Ga dangling bond (backed by three N) with Mg in place of the Ga near the interface of Al2SiO5 on GaN(0001), 0.8 Å into the GaN from interface 1, the Ga face, (0001), of GaN against Al2SiO5
functional: HISS
remark: one site in one model; shallow levels aren't counted
charge state stable throughout the band gap of GaN: 0.00 e

Ge at the Ga site near the GaN(0001) interface with Al2O3 on top, 3.5 Å into the GaN from interface 1, the Ga face, (0001), of GaN against Al2O3
functional: HSE
remark: one site in one model; shallow levels aren't counted
charge state stable throughout the band gap of GaN: 1 e